When a surface Ru atom (bonded to 9 Ru, and to I of the adsorbate; level with the adsorbate-free surface's top heavy atom; one of 8 alike) beside intact adsorbed TiI4 on clean (0001) surface of ruthenium (adsorption density 0.99 nm⁻²) is calculated with RPBE ΔSCF on r2SCAN+rVV10 geometries (remark: its lab check passed, but had no case like this; partly dissociated, with a bond stretched by over 18%; at best metastable, as a reacted form is lower), the core-level Ru 3d5/2 binding energy (from the Fermi level, calibrated to one measured line) is 279.66 eV and the core-level Ru 3d5/2 binding-energy shift (relative to the substrate's own line) is -0.34 eV.

We ran binary-encounter-Bethe (BEB) theory on G0W0 levels//ωB97X-D3(BJ) on gaseous Se(NMe2)(OH) (name: (dimethylamido)(hydroxo)selenium) (remark: not checked against measurements) and found that its total electron-impact ionization cross section at 70 eV is 14.7 Å², its total electron-impact ionization cross section at 100 eV is 14.2 Å², its total electron-impact ionization cross section at 200 eV is 11.3 Å², its total electron-impact ionization cross section at 500 eV is 6.62 Å² and its total electron-impact ionization cross section at 1000 eV is 4.01 Å².

When a Si atom (bonded to 3 O at 1.62 to 1.64 Å and 1 Si at 2.46 Å; 1.4 Å from the defect's centre; 3.1 Å into the amorphous SiO2 from the interface) at an O vacancy (charge 0; 1.8 Å into the amorphous SiO2 from the interface) in a stack of SiO2 on Si0.75Ge0.25(001) pseudomorphic to Si is calculated with r2SCAN ΔSCF on HSE06 geometries (remark: atoms' shifts narrowly missed their lab check; one small model of the interface; the alloy is an ordered stand-in; the frozen core made Si's shifts 12% too large in test molecules), the core-level Si 2p binding-energy shift (relative to the same atom without the defect) is -1.00 eV.

When the Al_Sn–Sb_Sn center in rutile SnO2 (charge +1, spin 1/2, about C1 symmetry, nucleus: Sn with 6 O at 2.03 to 2.22 Å, 2.22 Å from the atom with the most spin, the higher in isotropic coupling's size of 2 such) is calculated with PBEsol on HSE06 geometries (remark: the isotropic part lacks core polarization), the isotropic ¹¹⁹Sn hyperfine coupling a is 140 MHz and the axial ¹¹⁹Sn hyperfine coupling b (A∥ = a + 2b) is 4.34 MHz.

We ran r2SCAN+rVV10 on a free-standing (101) film of 8 cation layers cut from polar orthorhombic (Pca21) HfO2 (polar axis c, with 3 × (O replaced by 2 F) on each face per 36 Å² cell) (remark: not checked against measurements; it may have no barrier to the lower form; only metastable) and found that its change from the bulk in the spacing between cation layers 1 and 2 (counted from the polarization's positive face) is -4.8 %, its change from the bulk in the spacing between cation layers 2 and 3 (counted from the polarization's positive face) is 15.1 %, its change from the bulk in the spacing between cation layers 3 and 4 (counted from the polarization's positive face) is -2.3 %, its change from the bulk in the spacing between cation layers 4 and 5 (counted from the polarization's positive face) is 1.3 % and its change from the bulk in the spacing between cation layers 5 and 6 (counted from the polarization's positive face) is 6.5 %.

When a Pt_Ga center in gallium nitride GaN (charge +1, spin 1, about Cs symmetry, nucleus: Ga with 4 N at 1.93 to 1.99 Å, 3.16 Å from the atom with the most spin, mean of 2 alike) is calculated with DD-PBE0 on HSE06 geometries (remark: the ground state is unsure), the quadrupole coupling eQVzz/h of ⁶⁹Ga is 17.7 MHz and the net spin on the atom (in its Voronoi cell) is -0.001 electrons.

When an atom of iodine bound to the silicon-terminated (10-12) face of TaSi2 already covered with 9.2 chlorine atoms per square nanometer (simulation cell of 1.53 nm² in the surface plane) is calculated with rev-vdW-DF2 (remark: this method missed its lab check on clean surfaces; the surface itself rearranges; the layer has a lower arrangement that the search missed; may include a further rebuilding of the surface; the layer is metastable), the adsorption energy (negative if bound) is -1.40 eV and the change in adsorption energy from the clean surface (positive if weaker) is 1.38 eV.

When V_Si near the fully strained Si0.75Ge0.25/Si(001) heterointerface (at a depth of 3.4 Å in the Si0.75Ge0.25 from interface 1) is calculated with r2SCAN (remark: one site in one model; a metastable level in HSE06; a nearby site is lower; a lower state of another sort isn't counted; the same calculation in HSE06 missed its lab check), the transition level above valence band of Si0.75Ge0.25 (0/-1) is 0.41 eV.